Compound; Functional; Remark; log10 of the high-pressure-limit rate constant (cm³ molecule⁻¹ s⁻¹) at 100 °C; log10 of the high-pressure-limit rate constant (cm³ molecule⁻¹ s⁻¹) at 200 °C; log10 of the high-pressure-limit rate constant (cm³ molecule⁻¹ s⁻¹) at 300 °C; log10 of the high-pressure-limit rate constant (cm³ molecule⁻¹ s⁻¹) at 400 °C
protonolysis reaction Sn(OH)3Cl(g) + H2O(g) → Sn(OH)4(g) + HCl(g); transition-state theory with Eckart tunneling on ωB97M-V//ωB97X-D3(BJ); this method missed its lab check on rates; -20.0; -18.8; -18.0; -17.4